* wurtzite gallium nitride (P6_3mc), beryllium at the gallium position adjacent to a vacant nitrogen site (BeGa–VN), charge +1, spin 1/2, about C3v symmetry, nucleus: Be with 3 N at 1.71 Å, part of the defect, 3.71 Å from the atom with the most spin: HSE (remark: this charge is never the stable one) smallest-magnitude principal ⁹Be hyperfine value -0.32 MHz, principal hyperfine value of Be-9, middle in magnitude 0.60 MHz, largest in absolute value of the three ⁹Be principal hyperfine couplings 0.60 MHz
* zinc-blende gallium arsenide (F-43m), beryllium at the gallium position adjacent to a vacant arsenic site (BeGa–VAs), charge +1, spin 1/2, about Cs symmetry, nucleus: Be with 3 As at 2.20 to 2.21 Å, part of the defect, 4.4 Å from the atom with the most spin: HSE (remark: this charge is never the stable one) smallest-magnitude principal ⁹Be hyperfine value -0.76 MHz, principal hyperfine value of Be-9, middle in magnitude -0.78 MHz, largest in absolute value of the three ⁹Be principal hyperfine couplings -1.46 MHz